Calculated properties

crystal  space group  system  functional  remark  volume per atom [Å³/atom]
TiMnTe4  P-3m1  -  r2SCAN+rVV10  -  27
ordered Cd₀.₅Hg₀.₅S  P4̄m2  P = 4 GPa  optB88-vdW  -  25
Co₃Al₂Ge  Cmmm  -  PET-OMat-S (machine-learned potential)  -  12
CuInAu₂Sn₂  R3m  -  PBEsol  -  22
Mg2Pd2Al  Immm  -  EAM (force field)  doubtful: it relaxed to a cell whose proportions differ from the given one's by over 8%  19
lithium niobate-type zinc metagermanate  -  -  PBEsol  -  10
Ni7Ge  Fm-3m  +1.2% biaxial strain in the (001) plane  r2SCAN+rVV10  -  11
TiNiSi₄  R3̄m  under uniaxial strain of +1.5% in the [112̄0] direction  LDA  -  14